Calculations on Mg2Zn3Ga (Cm) with r2SCAN meta-GGA yield a bulk modulus B of 66 GPa. Calculations on NiBaAs2 (Cmcm, #63) with r2SCAN meta-GGA yield an As 4p orbital occupancy per atom of 4.0 and a centroid of the occupied As 4p PDOS (E_F = 0) of -3.09 eV.